Computed values

crystal & space group & method & result \\
\hline
RbCoF4 & P-1 & r2SCAN+U & principal EFG component V_zz at the Rb site -2.56 ×10²¹ V/m²; Rb quadrupolar asymmetry parameter η_Q 0.83; size of the Rb NMR quadrupolar coupling C_Q 8.27 MHz; highest nuclear quadrupole resonance frequency of rubidium 4.59 MHz; principal EFG component V_zz at the Co site 19.3 ×10²¹ V/m²; Co quadrupolar asymmetry parameter η_Q 0.27 \\
Ba4GaGe3 & Pmm2 & DFT-r2SCAN & principal EFG component V_zz at the Ga site -2.76 ×10²¹ V/m²; Ga quadrupolar asymmetry parameter η_Q 0.51; size of the Ga NMR quadrupolar coupling C_Q 11.4 MHz; highest nuclear quadrupole resonance frequency of gallium 5.94 MHz \\
Rb4KPu3O12 & I4/m & r2SCAN+U & principal EFG component V_zz at the Rb site 4.51 ×10²¹ V/m²; Rb quadrupolar asymmetry parameter η_Q 0.15; size of the Rb NMR quadrupolar coupling C_Q 14.5 MHz; highest nuclear quadrupole resonance frequency of rubidium 7.30 MHz; principal EFG component V_zz at the K site -0.43 ×10²¹ V/m²; K quadrupolar asymmetry parameter η_Q 0.00 \\
orthorhombic La2CuInS5 & Cmc21 & DFT-r2SCAN & principal EFG component V_zz at the Cu site 5.97 ×10²¹ V/m²; Cu quadrupolar asymmetry parameter η_Q 0.34; size of the Cu NMR quadrupolar coupling C_Q 31.8 MHz; highest nuclear quadrupole resonance frequency of copper 16.2 MHz; principal EFG component V_zz at the In site -3.00 ×10²¹ V/m²; In quadrupolar asymmetry parameter η_Q 0.80 \\
orthorhombic Pr2Ti3O8Cl2 & Pbcn & DFT-r2SCAN & principal EFG component V_zz at the Cl site -3.64 ×10²¹ V/m²; Cl quadrupolar asymmetry parameter η_Q 0.94; size of the Cl NMR quadrupolar coupling C_Q 7.19 MHz; highest nuclear quadrupole resonance frequency of chlorine 4.09 MHz \\
rhombohedral Li4Ho3YS8 & R-3m & DFT-r2SCAN & principal EFG component V_zz at the Y site 1.07 ×10²¹ V/m²; Y quadrupolar asymmetry parameter η_Q 0.00 \\
orthorhombic Sr2CaS3 & Immm & r2SCAN+rVV10 & principal EFG component V_zz at the Sr site 0.68 ×10²¹ V/m²; Sr quadrupolar asymmetry parameter η_Q 0.88; size of the Sr NMR quadrupolar coupling C_Q 4.99 MHz; highest nuclear quadrupole resonance frequency of strontium 0.777 MHz; principal EFG component V_zz at the Ca site 0.88 ×10²¹ V/m²; Ca quadrupolar asymmetry parameter η_Q 0.57 \\
orthorhombic SrScRh6B4 & Pmmm & DFT-r2SCAN & principal EFG component V_zz at the Sr site 18.5 ×10²¹ V/m²; Sr quadrupolar asymmetry parameter η_Q 0.08; size of the Sr NMR quadrupolar coupling C_Q 136 MHz; highest nuclear quadrupole resonance frequency of strontium 22.7 MHz; principal EFG component V_zz at the Sc site -1.17 ×10²¹ V/m²; Sc quadrupolar asymmetry parameter η_Q 0.99 \\
hexagonal SrPd2Ga3 & P6/mmm & DFT-r2SCAN & principal EFG component V_zz at the Sr site 6.51 ×10²¹ V/m²; Sr quadrupolar asymmetry parameter η_Q 0.00; size of the Sr NMR quadrupolar coupling C_Q 48.0 MHz; highest nuclear quadrupole resonance frequency of strontium 8.00 MHz; principal EFG component V_zz at the Pd site -1.22 ×10²¹ V/m²; Pd quadrupolar asymmetry parameter η_Q 0.00 \\
orthorhombic La4InN & Cmcm & DFT-r2SCAN & principal EFG component V_zz at the In site 9.10 ×10²¹ V/m²; In quadrupolar asymmetry parameter η_Q 0.28; size of the In NMR quadrupolar coupling C_Q 170 MHz; highest nuclear quadrupole resonance frequency of indium 28.1 MHz; principal EFG component V_zz at the N site 0.42 ×10²¹ V/m²; N quadrupolar asymmetry parameter η_Q 0.61 \\
MgHf2TiN4 & Imma & DFT-r2SCAN & principal EFG component V_zz at the Mg site -0.08 ×10²¹ V/m²; Mg quadrupolar asymmetry parameter η_Q 0.38; size of the Mg NMR quadrupolar coupling C_Q 0.393 MHz; highest nuclear quadrupole resonance frequency of magnesium 0.115 MHz; principal EFG component V_zz at the Ti site 0.81 ×10²¹ V/m²; Ti quadrupolar asymmetry parameter η_Q 0.12 \\
monoclinic Tl3Se2F & C2/c & r2SCAN+rVV10 & principal EFG component V_zz at the Se site -21.7 ×10²¹ V/m²; Se quadrupolar asymmetry parameter η_Q 0.51; principal EFG component V_zz at the F site 2.32 ×10²¹ V/m²; F quadrupolar asymmetry parameter η_Q 0.17 \\
tetragonal Ba3Tm2O5Cl2 & I4/mmm & DFT-r2SCAN & principal EFG component V_zz at the Cl site 1.29 ×10²¹ V/m²; Cl quadrupolar asymmetry parameter η_Q 0.00; size of the Cl NMR quadrupolar coupling C_Q 2.56 MHz; highest nuclear quadrupole resonance frequency of chlorine 1.28 MHz \\
Cs2LiCuH4 & Fddd & DFT-r2SCAN & principal EFG component V_zz at the H site 0.51 ×10²¹ V/m²; H quadrupolar asymmetry parameter η_Q 0.57; size of the H NMR quadrupolar coupling C_Q 0.035 MHz; highest nuclear quadrupole resonance frequency of hydrogen 0.031 MHz \\
monoclinic FrH4I3 & C2/m & r2SCAN+rVV10 & principal EFG component V_zz at the Fr site 8.05 ×10²¹ V/m²; Fr quadrupolar asymmetry parameter η_Q 0.58 \\
TlNpTiCl6 & P-31c & r2SCAN+U & principal EFG component V_zz at the Cl site -4.98 ×10²¹ V/m²; Cl quadrupolar asymmetry parameter η_Q 0.42; size of the Cl NMR quadrupolar coupling C_Q 9.85 MHz; highest nuclear quadrupole resonance frequency of chlorine 5.06 MHz \\
trigonal BaAlRuO6 & P312 & DFT-r2SCAN & principal EFG component V_zz at the O site 8.79 ×10²¹ V/m²; O quadrupolar asymmetry parameter η_Q 0.71; size of the O NMR quadrupolar coupling C_Q 5.44 MHz; highest nuclear quadrupole resonance frequency of oxygen 1.51 MHz \\
monoclinic CsTl2AtF2 & P21/m & r2SCAN+rVV10 & principal EFG component V_zz at the Cs site 8.46 ×10²¹ V/m²; Cs quadrupolar asymmetry parameter η_Q 0.78; size of the Cs NMR quadrupolar coupling C_Q 0.701 MHz; highest nuclear quadrupole resonance frequency of cesium 0.141 MHz; principal EFG component V_zz at the At site 20.8 ×10²¹ V/m²; At quadrupolar asymmetry parameter η_Q 0.49 \\
rhombohedral Li4Sc3PuSe8 & R-3m & DFT-r2SCAN & principal EFG component V_zz at the Sc site -0.49 ×10²¹ V/m²; Sc quadrupolar asymmetry parameter η_Q 0.89; size of the Sc NMR quadrupolar coupling C_Q 2.60 MHz; highest nuclear quadrupole resonance frequency of scandium 0.511 MHz \\
orthorhombic C4H4N2O10V4Zn & Cmcm & r2SCAN+rVV10 & principal EFG component V_zz at the Zn site -4.89 ×10²¹ V/m²; Zn quadrupolar asymmetry parameter η_Q 0.16; size of the Zn NMR quadrupolar coupling C_Q 14.4 MHz; highest nuclear quadrupole resonance frequency of zinc 4.31 MHz; principal EFG component V_zz at the V site 6.39 ×10²¹ V/m²; V quadrupolar asymmetry parameter η_Q 0.39 \\
tetragonal Ir4Zn2GaGe & P4/mmm & DFT-r2SCAN & principal EFG component V_zz at the Ga site -0.21 ×10²¹ V/m²; Ga quadrupolar asymmetry parameter η_Q 0.00; size of the Ga NMR quadrupolar coupling C_Q 0.864 MHz; highest nuclear quadrupole resonance frequency of gallium 0.432 MHz; principal EFG component V_zz at the Ge site 0.26 ×10²¹ V/m²; Ge quadrupolar asymmetry parameter η_Q 0.00 \\
monoclinic Nb2NiSe4S2 & C2/m & r2SCAN+rVV10 & principal EFG component V_zz at the Ni site -8.36 ×10²¹ V/m²; Ni quadrupolar asymmetry parameter η_Q 0.16; size of the Ni NMR quadrupolar coupling C_Q 32.7 MHz; highest nuclear quadrupole resonance frequency of nickel 16.4 MHz; principal EFG component V_zz at the Nb site -3.86 ×10²¹ V/m²; Nb quadrupolar asymmetry parameter η_Q 0.82 \\
Ca3Ni & Cmcm & r2SCAN+rVV10 & principal EFG component V_zz at the Ni site -1.55 ×10²¹ V/m²; Ni quadrupolar asymmetry parameter η_Q 0.83; size of the Ni NMR quadrupolar coupling C_Q 6.08 MHz; highest nuclear quadrupole resonance frequency of nickel 3.37 MHz \\
hexagonal YCu2Ga3 & P6/mmm & DFT-r2SCAN & principal EFG component V_zz at the Y site 4.13 ×10²¹ V/m²; Y quadrupolar asymmetry parameter η_Q 0.00; principal EFG component V_zz at the Cu site -0.45 ×10²¹ V/m²; Cu quadrupolar asymmetry parameter η_Q 0.00; size of the Cu NMR quadrupolar coupling C_Q 2.42 MHz; highest nuclear quadrupole resonance frequency of copper 1.21 MHz \\